bare Cu(111), reaction [C4H9S]* + CoCp(CO)2 → C5H5* + [C4H9S]Co(CO)2 (CoCp(CO)2 = dicarbonyl(cyclopentadienyl)cobalt) at a full inhibitor layer of butanethiol (bound by BuSH → C4H9S* + ½ H2; 6.1 per nm²), 1.48 nm² cell, gas at 10 Pa
functional: transition-state theory on optB88-vdW//r²SCAN+rVV10
remark: not checked against measurements; an inhibitor lifts off the surface, over an unknown barrier; from a constrained structure, not a true saddle; its electronic state is in doubt; the final products' energy is unknown; with estimated vibrations
log10 of the net rate per site in s⁻¹, ignoring competing reactions (150 °C): -37.7
log10 of the net rate per site in s⁻¹, ignoring competing reactions (250 °C): -30.7
log10 of the net rate per site in s⁻¹, ignoring competing reactions (350 °C): -25.8